DFT results

We ran DFT (PBEsol) on PtPdIn in C2/m, #12 and found that its lowest zone-center optical phonon frequency (negative if imaginary) is 74.09 1/cm, its electron-phonon mass enhancement parameter λ is 0.177 and its electronic MFP λ<sub>e</sub> (T = 300 K) is 18.19 nm.
We ran HSE06 hybrid DFT on AgPdCuSn in I-4m2, #119 and found that its formation energy is -0.25 eV/atom.
When AuCoS2 in R-3m is calculated with CAM-B3LYP, the computed bandgap is 3.92 eV.
When Tl<sub>2</sub>SCl<sub>6</sub> in Fm-3m, #225 is calculated with vdW-DF-C09, the lowest zone-center optical phonon frequency (negative if imaginary) is 42.68 1/cm.
We ran AM05 on Ag<sub>2</sub>MgGeSeTe<sub>3</sub> in Cm, #8 (remark: doubtful: the gap is so narrow that the bands may be crossed or inverted) and found that its computed bandgap is 0.06 eV.
We ran DFT (PBEsol) on Pd<sub>3</sub>In in Pm-3m, #221 (uniaxially strained by +1.6% along [110]) and found that its electronic density of states near the Fermi level (within about 0.2 eV) is 0.823 states/eV per atom, its average Fermi velocity is 3.534 10⁵ m/s, its E<sub>strain</sub> is 1.335 meV/atom and its longitudinal stress in uniaxial tension (+) or compression (−) is 1.723 GPa.
We ran HISS on LiAlSnS<sub>4</sub> in I-4, #82 and found that its effective mass of electrons is 0.47 m_e.
We ran rVV10 on ordered Zr<sub>0.5</sub>Hf<sub>0.5</sub>SeTe in P2/m, #10 and found that its cell volume per atom is 28.9 Å^3/atom.
When TaNi in P4/nmm, #129 ((001) biaxial strain, ε = +1.5%) is calculated with EAM (force field), the cell volume per atom is 14.3 Å^3/atom.
When K2Cd2OSe2 in C2/m (+3% biaxial strain in the (010) plane) is calculated with DFT-LDA, the E<sub>strain</sub> is 7.462 meV/atom and the average in-plane stress (tensile positive) is 1.625 GPa.
When CoV in Pm-3m, #221 is calculated with r2SCAN-L, the electronic density of states near the Fermi level (within about 0.4 eV) is 0.868 states/eV per atom, the spin polarization near E<sub>F</sub> is 71.27 % and the max. atomic spin moment m<sub>s</sub> is 1.330 μB.
When Hf<sub>3</sub>SnO<sub>8</sub> in P-43m, #215 is calculated with DD-r2SCANH, the computed minimum direct band gap is 6.673 eV.
We ran r2SCAN meta-GGA on tribarium tungstate in R-3, #148 and found that its maximum phonon frequency at Γ (simulation cell) is 766.7 1/cm.
When Mg3Hg2ZnSe6 in P3m1 is calculated with TPSS, the computed bandgap is 0.36 eV.
We ran MACE-MPA-0+D3(BJ) (machine-learned potential) on ordered Rb<sub>0.5</sub>K<sub>1.5</sub>ZnSe<sub>2</sub> in Cm, #8 and found that its arithmetic mean of the Voigt and Reuss shear moduli is 8.77 GPa, its polycrystalline Young's modulus (Hill) is 23.66 GPa, its maximum phonon frequency at Γ (simulation cell) is 220.4 1/cm, its ΔE<sub>mix</sub> vs. Ibam K<sub>2</sub>ZnSe<sub>2</sub> and Ibam Rb<sub>2</sub>ZnSe<sub>2</sub> is 2.537 meV/atom, its Voigt-Reuss-Hill Poisson ratio ν<sub>VRH</sub> is 0.349 and its longitudinal wave velocity of the polycrystalline aggregate is 3.206 km/s.
We ran DFT (PBEsol) on manganese gallium nitride in P4/mmm, #123 (remark: not the ground state; doubtful: the cells may be in different spin or electronic states, so their differences needn't come from the stated change) and found that its formation energy is -0.40 eV/atom.